Computed values

| compound | space group | method | result |
|---|---|---|---|
| triclinic Ca2Te3O8 | P-1 | DFT-r2SCAN | atomic volume 16.2 Å3/atom |
| tetragonal ZrVO4 | I41md | r²SCAN+U shifted to the HSE06 gap | static index of refraction (electronic only) 2.42; ε_∞ 5.87; index of refraction at 589 nm 2.76; zero-frequency electronic birefringence Δn(0) 0.114; optical birefringence at 589 nm 0.053; energy at which direct absorption first reaches 1 per micrometre 2.26 eV |
| RbK2BAs2 | C2/c | r²SCAN+rVV10 | n(Rb 4p) per atom summed over filled states 6.0; band center ε_4p − E_VBM of occupied Rb states -11.75 eV; n(K 3p) per atom summed over filled states 6.0; band center ε_3p − E_VBM of occupied K states -14.52 eV; n(B 2p) per atom summed over filled states 2.5; n(As 4s) per atom summed over filled states 1.6 |
| rhombohedral Rb4KTl3Cl8 | R-3m | r²SCAN+rVV10 | C11 32.3 GPa; C12 12.7 GPa; C13 18.7 GPa; C33 25.6 GPa; C44 16.0 GPa; C14 -8.7 GPa |